Simulation summary

Compound & Symmetry & Functional & Absolute value of the spin moment μ$_S$ at the Np site (SOC included) [Bohr magnetons] \\
\hline
Np$_2$H$_2$BrCl$_3$ & Pm, no. 6 & r2SCAN+rVV10 & 3.17 \\